Computed values

[LAK on r2SCAN geometries] InGaZnO4 with an amorphous structure, O atom (bonded to 1 In, 1 Ga and 1 Zn; 3.66 Å from the defect) at interstitial H (charge +1; as a hydroxyl; nearest metals Zn at 2.5 Å, In at 2.6 Å, Ga at 3.0 Å, In at 3.0 Å and In at 3.2 Å) (remark: such values missed their lab check; a learned potential made the glass; includes a lasting rearrangement of the glass): nuclear quadrupole coupling constant C_Q of ¹⁷O = 3.30 MHz
[HSE06 on r2SCAN geometries] non-crystalline In–Ga–Zn oxide with [In]:[Ga]:[Zn] = 2:2:1, O atom (bonded to 1 In, 1 Ga and 1 Zn at 1.85 to 2.01 Å), quenched sample no. 7, free of defects (remark: such values missed their lab check; a learned potential made the glass): nuclear quadrupole coupling constant C_Q of ¹⁷O = 5.16 MHz
[LAK on r2SCAN geometries] In-Zn-O in the amorphous phase (In:Zn at. ratio 1:2), O atom (bonded to 2 In and 2 Zn; 3.10 Å from the defect) at interstitial H (charge -1; as a hydroxyl; nearest metals Zn at 2.4 Å, Zn at 2.5 Å, In at 2.6 Å, In at 2.6 Å and In at 2.8 Å) (remark: such values missed their lab check; a learned potential made the glass; it may ionize in a larger cell; metals trap two of the electrons, and in HSE06 such forms are almost never as stable as charge +1; includes a lasting rearrangement of the glass): nuclear quadrupole coupling constant C_Q of ¹⁷O = 2.90 MHz
[r2SCAN] amorphous In-Ga-Zn oxide (In:Ga:Zn = 1:1:4), O atom (bonded to 1 Ga and 3 Zn; 3.01 Å from the defect) at an O vacancy holding one H (charge +1; as H on metal; the missing O was bonded to 4 Zn; nearest metals Zn at 2.1 Å, Zn at 2.3 Å, Zn at 2.4 Å, Zn at 2.6 Å and Zn at 3.3 Å) (remark: such values missed their lab check; a learned potential made the glass; includes a lasting rearrangement of the glass): nuclear quadrupole coupling constant C_Q of ¹⁷O = -1.02 MHz, asymmetry parameter η of the electric field gradient tensor = 0.60
[LAK on r2SCAN geometries] amorphous In-Ga-Zn oxide (In:Ga:Zn = 5:1:3), O atom (bonded to 3 In and 1 Zn at 1.94 to 2.31 Å), defect-free, quenched sample 4 (remark: such values missed their lab check; a learned potential made the glass): nuclear quadrupole coupling constant C_Q of ¹⁷O = 2.51 MHz
[r2SCAN] amorphous In-Ga-Zn oxide (In:Ga:Zn = 4:2:3), O atom (bonded to 2 Ga and 2 Zn at 1.84 to 2.17 Å), defect-free, quenched sample 1 (remark: such values missed their lab check; a learned potential made the glass): nuclear quadrupole coupling constant C_Q of ¹⁷O = -2.57 MHz, asymmetry parameter η of the electric field gradient tensor = 0.64
[LAK on r2SCAN geometries] amorphous In-Ga oxide (In:Ga = 1:1), O atom (bonded to 1 In and 2 Ga; 3.16 Å from the defect) at an O vacancy (charge 0; the missing O was bonded to 2 In and 1 Ga; nearest metals In at 1.8 Å, In at 2.3 Å, Ga at 3.0 Å, Ga at 3.1 Å and Ga at 3.3 Å) (remark: such values missed their lab check; a learned potential made the glass): nuclear quadrupole coupling constant C_Q of ¹⁷O = 5.73 MHz
[r2SCAN with semicore states] Ga-Zn-O in the amorphous phase (Ga:Zn at. ratio 5:1), O atom (bonded to 3 Ga at 1.84 to 2.03 Å), quenched sample no. 1, free of defects (remark: such values missed their lab check; a learned potential made the glass): nuclear quadrupole coupling constant C_Q of ¹⁷O = 5.34 MHz